Simulation summary

compound  symmetry  case  method  remark  result
Ba$_{2}$TiSnO$_{6}$  P4/mmm  shear strain of +5.4% between the [001] and [110] directions  PBEsol  -  hole mass (harmonic mean over directions) 1.107 m_e; energy relative to the unstrained cell 13.23 meV/atom; shear stress 5.908 GPa
Sr$_{2}$Ag$_{2}$Bi$_{2}$Se$_{3}$S$_{3}$  Pm  -  r2SCAN  doubtful  hole mass (harmonic mean over directions) 1.289 m_e
RbAlS$_{2}$  C2/c  -  PBEsol  -  hole mass (harmonic mean over directions) 1.547 m_e; shear modulus (Hill average) 9.01 GPa; Young's modulus (Hill average) 23.14 GPa; median energy of the optical transitions 6.980 eV; energy relative to the Immm structure -20.11 meV/atom
carbon ditelluride (CTe$_{2}$)  P4$_{2}$/mnm  -  optB88-vdW  -  hole mass (harmonic mean over directions) 0.511 m_e